Computed values

CrPd₄ [I4/m] by DFT (r2SCAN) (remark: not the ground state) → transverse wave speed cT in a polycrystalline solid 2.065 km s⁻¹, Debye temperature from elastic constants 282.3 K
KLiCd₃O₄ [Cm], N_O (site 1 of 4), 1 in 12 by DFT (PBEsol) → net magnetic moment of the simulation cell (spin only) 1 μ_B, largest local spin magnetic moment μ_spin 0.646 μ_B
Cu₆Zn₅Ge [P2/m], Ni_Cu (next to 4 Cu, 2 Ge and 6 Zn), 1 in 12 by DFT (LDA) (remark: doubtful: it includes the strain energy of another functional's geometry) → substitution energy -0.51 eV
GeCr2VSeS5 [P1] by MACE-MPA-0 (machine-learned potential) → E_form -0.55 eV per atom
GdO₂ [C2/m] by SevenNet-l3i5 (machine-learned potential) → volume per atom 13.8 A^3/atom
InAl₂BAs₄ [R3m], (112̄0) facet, 9.8 Å film by DFT (r2SCAN) → surface energy 0.48 J/m2
SnPt4S10 [P-1], In substituting for Pt (site 2 of 2), 1 in 8 by DFT (PBEsol) (remark: doubtful: it includes the strain energy of another functional's geometry) → substitution energy 0.62 eV
RbSrSb [P4/nmm] by hybrid DFT (HSE06) → cell length a 5.673 Å, c 8.606 Å, theoretical density 3.536 g/cm³, average nearest-neighbor distance 3.437 Å, average Rb nearest-neighbor distance 3.666 Å
YSc3AlN5 [Imm2] by DFT (r2SCAN) → hole effective mass (harmonic mean over directions) 0.390 m0
VPt₄Pd₂ [C2/m], neutral vanadium-on-Pd antisite, 28-atom cell, from the pure elements by DFT (r2SCAN) → E_form -1.00 eV
BaZn₂Sb₂ [P3̄m1] by DFT (LDA) → density of states within about 0.2 eV of the Fermi energy 0.058 states/eV per atom
MgAs2, (001) film, about 8 Å thick, with P for the outermost As by HISS → calculated Eg^dir 2.008 eV